Li2 Mn1 Sn1 in Fm-3m, No. 225; LDA; lowest ω_opt(Γ) (< 0 if imaginary) 131.4 cm⁻¹
Ga1 Lu1 O3 in I4/mcm, No. 140; PW91 (remark: doubtful: it includes the strain energy of another functional's geometry); enthalpy of formation -2.57 eV per atom
ordered Cd0.25Hg0.25Zn0.5S in P3m1, No. 156, biaxially strained by +2.4% in the (0001) plane, cell otherwise fixed; PBEsol; computed Eg 0.62 eV
TiW6 in Fmmm; EAM (force field); V/N 16.1 Å³ per atom
Al4 Ta1 Ti1 in Imma, No. 74; MACE-MPA-0 (machine-learned potential); GH 73.69 GPa; E_VRH 188.3 GPa
Cu1 In1 Pd1 in P3m1, No. 156; MACE-MPA-0 (machine-learned potential) (remark: without LO-TO splitting); top zone-centre optical mode 183 cm⁻¹
Hg1 Se6 Zn5 in P3m1, No. 156; LAK; electron effective mass 0.15 m0
In1 N5 Sc3 Y1 in I4mm, No. 107; PET-OMAD-S (machine-learned potential); single-crystal elastic constant C44 128.7 GPa
EuPtAlGe2 in Imm2; r2SCAN; computed Eg 0.00 eV
Al1 Zn1 in Cm, No. 8; PBE; density of states N(E) averaged over approximately EF ± 0.2 eV 0.319 states/eV per atom
S1 Se3 Ta1 W1 in P3m1, No. 156; PBE+D3(BJ); V/N 19.9 Å³ per atom
Co9 Mn5 in P3m1, No. 156; PBEsol; enthalpy of formation 0.00 eV per atom